Calculated properties

PtNiSi2 (Pmn21), +1.5% uniaxial strain along [010] / PET-OMAD-S (machine-learned potential) / cell volume per atom: 13.5 Å³/atom
CuAlAs₂P₂ (C2, #5), (001) biaxial strain, ε = -1.5% / DFT-PBEsol / cell volume per atom: 18.2 Å³/atom
LiAgIn₂Se₄ (I-4, #82) / DFT-PBE / cell volume per atom: 28.0 Å³/atom
Be2RuPt (P4/mmm) / CHGNet 0.3.0 (machine-learned potential) / cell volume per atom: 11.1 Å³/atom
Mg₂SnGeO₆ (R3, #146) / rigid-ion Morse (force field) / cell volume per atom: 10.7 Å³/atom
Sn₂Zn₃As₂O₂ (I4/mmm, #139) / SevenNet-0 (machine-learned potential) / cell volume per atom: 17.8 Å³/atom
Zn₇Se₂Te₅ (R3m, #160), (0001) biaxial strain, ε = -1.6% / DFT-PBE / cell volume per atom: 27.2 Å³/atom
ZrTiN2 (P4/mmm) / revTPSS / cell volume per atom: 10.9 Å³/atom